Calculated properties

- Mg2CdSe3 (space group Cmc21): r2SCAN+rVV10 mean atomic volume 26.8 Å³ per atom
- MnPt12In3 (space group P4/mmm): DFT (r2SCAN) shear modulus 67 GPa, E 181 GPa
- MgIn2N2 (space group R-3m): r2SCAN+rVV10 theoretical bandgap energy 0.61 eV
- BiInTe (space group Pbam), start: r²SCAN, carriers: electrons: G0W0@r2SCAN G0W0 electron effective mass along the lightest direction 0.06 m₀, G₀W₀ conduction-band effective mass in the heavy-mass direction 0.16 m₀, assured electron density-of-states effective mass (G0W0) 0.15 m₀, electron complexity factor (G0W0) 1.8, assured Fermi surface complexity factor for electrons from G0W0 1.8
- Sc4BiS2 (space group No. 63): DFT (r2SCAN) formation energy -1.49 eV/atom
- KBa2Bi2O7 (space group I4mm): r2SCAN+rVV10 net magnetization 0.00 Bohr magnetons per atom
- La2NiO4 (space group Cmce): r2SCAN+U min ω_opt(Γ) 65 cm^-1
- Li2GeS3 (space group Cc): r2SCAN+rVV10 formation energy -1.03 eV/atom
- irarsite (IrAsS) (space group No. 198), (110) face: r2SCAN+rVV10 surface energy σ 2.24 J m-2
- Mn2CoSn (space group No. 44): r2SCAN+DMFT at 600 K with a fixed double counting, paramagnetic, with an assumed rate for phonons dc resistivity ρ at T = 600 K (DMFT) 198 μΩ cm, paramagnetic-state thermoelectric power at 600 K from dynamical mean-field theory 1 μV K⁻¹
- La3InO6 (space group Cmc21): DFT (r2SCAN) formation energy -3.22 eV/atom
- HgO2 (space group Pbca): hybrid DFT (HSE06) net magnetization 0.00 Bohr magnetons per atom